Simulation summary

Crystal; Symmetry; Method; Volume [Å³ per atom]
Ga3AlPBi3; Pmm2, #25; HSE06; 28.7